formula  space group  case  method  result
Sn2Si4C5Ge  No. 8  shear strain of +2.25% between the [010] and [100] directions  r2SCAN meta-GGA  average distance from each atom to its closest neighbor 1.961 Å; shortest C nearest-neighbour distance 1.853 Å; longest C bond length in the first coordination shell 1.997 Å
Ti3Co3GeSi2  No. 174  uniaxial ε_[1-100] = +2.4%, ε⊥ = 0  DFT-LDA  average distance from each atom to its closest neighbor 2.390 Å; shortest Si nearest-neighbour distance 2.298 Å; longest Si bond length in the first coordination shell 2.586 Å